{"compound": "Ca2ZnP2", "space_group": "Cmc2_1, No. 36", "method": "a fit to the RPA's screening (on r2SCAN's bands)", "screening parameter μ [Å⁻¹]": 1.24}
{"compound": "chalcopyrite MgSnAs2", "space_group": "I-42d, No. 122", "method": "a fit to the RPA's screening (on r2SCAN's bands)", "screening parameter μ [Å⁻¹]": 1.12}
{"compound": "GaSiSe", "space_group": "R-3m, No. 166", "method": "a fit to the RPA's screening (on r2SCAN's bands)", "screening parameter μ [Å⁻¹]": 1.20}
{"compound": "In7SbSi8O28", "space_group": "C2, No. 5", "method": "a fit to the RPA's screening (on r2SCAN's bands)", "screening parameter μ [Å⁻¹]": 1.39}
{"compound": "Mg3V2O8", "space_group": "Cmce", "method": "a fit to the RPA's screening (on r2SCAN's bands)", "screening parameter μ [Å⁻¹]": 1.41}
{"compound": "CdIn2S4", "space_group": "Fd-3m", "method": "a fit to the RPA's screening (on r2SCAN's bands)", "screening parameter μ [Å⁻¹]": 1.26}
{"compound": "CdGa4As4Se", "space_group": "R3m, No. 160", "method": "a fit to the RPA's screening (on r2SCAN's bands)", "screening parameter μ [Å⁻¹]": 1.19}
{"compound": "Sr2ScSbO6", "space_group": "P21/c", "method": "a fit to the RPA's screening (on r2SCAN's bands)", "screening parameter μ [Å⁻¹]": 1.44}
{"compound": "Mg2In2S5", "space_group": "P-3m1", "method": "a fit to the RPA's screening (on r2SCAN's bands)", "screening parameter μ [Å⁻¹]": 1.24}
{"compound": "KTaO3", "space_group": "Pm-3m", "method": "a fit to the RPA's screening (on r2SCAN's bands)", "screening parameter μ [Å⁻¹]": 1.40}
{"compound": "Be2Ge2As3P", "space_group": "C2", "method": "a fit to the RPA's screening (on r2SCAN's bands)", "screening parameter μ [Å⁻¹]": 1.24}
{"compound": "In6MoO12", "space_group": "R-3, No. 148", "method": "a fit to the RPA's screening (on r2SCAN's bands)", "screening parameter μ [Å⁻¹]": 1.39}